Computed values

PtGe [F-43m] by r2SCAN+rVV10 → DOS within ~0.2 eV of E_F 0.405 states/eV per atom, average v_F 9.872 10⁵ m/s, c11 118.4 GPa, c12 119.7 GPa, c44 -4.09 GPa
CoNiAu2Sn4 [C2/m] by SevenNet-l3i5 (machine-learned potential) → cell volume per atom 20.1 Å3/atom